Simulation summary

[PBEsol] rhombohedral LaBa2SbO6 [#148] (remark: doubtful: the cell is unstable against strain in DFT): elastic constant C11 = 171.3 GPa, elastic constant C12 = 133.7 GPa, elastic constant C13 = 92.38 GPa, elastic constant C33 = 175.4 GPa, elastic constant C44 = 25.59 GPa
[PBE] tetragonal AlRuTi [#107]: magnetic moment = 0.3 μB per atom